compound	system	functional	remark	¹¹⁵In NQCC (C_Q) [MHz]	electric field gradient asymmetry parameter
am-InGaZnO4	In atom (bonded to 5 O; 3.82 Å from the defect) at an O vacancy holding one H (charge +1; as H on metal; the missing O was bonded to 1 In and 2 Zn; nearest metals Zn at 2.0 Å, In at 2.1 Å, Zn at 2.3 Å, Ga at 2.8 Å and Ga at 3.0 Å)	DFT-r2SCAN	such values missed their lab check, which had only other elements; a learned potential made the glass	218	0.59